Simulation summary

hydroxylated monoclinic ZrO2(-111), with 4.5 bridging OH per nm², reaction [C6H5N]H* + HfCl4 → [C6H5N]HfCl3* + HCl at a full inhibitor layer of aniline (bound by aniline + OH* → C6H6N* + H2O; 2.3 per nm²), less one molecule per cell,, 1.33 nm² cell
functional: r²SCAN+rVV10
remark: not checked against measurements
ΔE_rxn (separated reactants → separated products): -1.35 eV

step from cyclo[C(CHC)CHCHCHCHCH]* and O* (initial state) to cyclo[C(CHC)CHCCHCHCH]* and OH* (final state) on the Ru(101̄1) facet
functional: r²SCAN+rVV10//rev-vdW-DF2
remark: not checked against measurements
reaction energy with each species adsorbed separately: 0.79 eV

reaction AlH3* + CuI* → AlH3I* + Cu* on Cu(111)
functional: RPBE//rev-vdW-DF2
remark: this method puts whole depositions too far uphill; a bond is so stretched that an adsorbate may be little more than its pieces
reaction energy with each species adsorbed separately: 0.14 eV

SiH₃Cl* → SiH₂Cl* + H* on Mo(110)
functional: optB88-vdW//rev-vdW-DF2
remark: not checked against measurements
reaction energy with each species adsorbed separately: -0.39 eV

native cobalt oxide, modelled as wurtzite CoO(0001) with 5.7 bridging OH/nm², reaction [C5H7O2]* + HfCl4 → Cl* + [C5H7O2]HfCl3* at a full inhibitor layer of acetylacetone (enol) (bound by Hacac + OH* → C5H7O2* + H2O; 2.8 per nm²), 1.40 nm² supercell
functional: HSE06-D3(BJ)//r²SCAN+rVV10
remark: not checked against measurements; other bonds change too
reaction energy from the separated reactants to the adsorbed products: -2.82 eV

CCHC* → CHC* + C* on Ir(211)
functional: optB88-vdW//rev-vdW-DF2
remark: not checked against measurements
reaction energy with each species adsorbed separately: -0.41 eV

SiO₂ glass with six Si atoms per OH group (represented by Si₃₆O₇₅H₆), reaction Si-OH + HF → Si-F + H2O of one molecule with one Si-OH bond, minimum encountered when sampling such bonds
functional: r²SCAN on r²SCAN+rVV10 geometries
remark: the same calculation in r2SCAN+rVV10 missed its lab check on reaction energies; the glass is a bond-switching model
energy of reaction (referenced to the free gas and pristine glass, with the byproduct desorbed to the gas phase, negative when favorable): -0.43 eV

amorphous SiOC (9 at.% C, no H, modeled as Si₄₂C₁₀O₆₄), reaction Si-O + HCl → Si-Cl + H-O of one molecule with one Si-O bond, attack at the Si of one SiO3C1 unit, 1.65 Å bond picked for low saddle-point energy, leaving O shared by 2 Si with a bridging angle of 92°
functional: PBE0-D3(BJ) on r²SCAN+rVV10 geometries
remark: the same calculation in r2SCAN+rVV10 missed its lab check on reaction energies; the glass is a bond-switching model
net reaction energy E_rxn (reference: molecule in vacuum and empty glass matrix, negative values favorable): -0.39 eV